DFT results

At the r2SCAN+rVV10 level, glassy Si76N24 (ρ = 2.615 g/cm³) (remark: a learned potential made the glass; this method failed its lab check; its conductivities tend to be low) shows a Allen-Feldman thermal conductivity at 300 K of 0.821 W/(m K) and a thermal diffusivity at 300 K of 0.440 mm²/s. According to r2SCAN+rVV10, glassy Si73N27 (ρ = 2.443 g/cm³) (remark: a learned potential made the glass; this method failed its lab check; its conductivities tend to be low) has a Allen-Feldman thermal conductivity at 300 K of 0.808 W/(m K) and a thermal diffusivity at 300 K of 0.459 mm²/s. According to r2SCAN+rVV10, glassy 66.7SiO2–16.7K2O–16.7P2O5 (mol%) (remark: a learned potential made the glass; this method failed its lab check; its conductivities tend to be low) has a Allen-Feldman thermal conductivity at 300 K of 0.541 W/(m K) and a thermal diffusivity at 300 K of 0.321 mm²/s. According to r2SCAN+rVV10, glassy 73.4SnO2–26.6In2O3 (mol%) (remark: a learned potential made the glass; this method failed its lab check; its conductivities tend to be low) has a Allen-Feldman thermal conductivity at 300 K of 0.782 W/(m K) and a thermal diffusivity at 300 K of 0.322 mm²/s. According to r2SCAN+rVV10, glassy Si15Se85 (remark: a learned potential made the glass; this method failed its lab check; its conductivities tend to be low) has a Allen-Feldman thermal conductivity at 300 K of 0.125 W/(m K) and a thermal diffusivity at 300 K of 0.102 mm²/s. At the r2SCAN+rVV10 level, glassy 95.3ZrO2–4.7La2O3 (mol%) (remark: a learned potential made the glass; this method failed its lab check; its conductivities tend to be low) shows a Allen-Feldman thermal conductivity at 300 K of 1.02 W/(m K) and a thermal diffusivity at 300 K of 0.405 mm²/s. According to r2SCAN+rVV10, glassy 96.4HfO2–3.6La2O3 (mol%) (remark: a learned potential made the glass; this method failed its lab check; its conductivities tend to be low) has a Allen-Feldman thermal conductivity at 300 K of 0.850 W/(m K) and a thermal diffusivity at 300 K of 0.339 mm²/s. According to r2SCAN+rVV10, glassy 48SnO2–34ZnO–18WO3 (mol%) (remark: a learned potential made the glass; this method failed its lab check; its conductivities tend to be low) has a Allen-Feldman thermal conductivity at 300 K of 0.697 W/(m K) and a thermal diffusivity at 300 K of 0.287 mm²/s.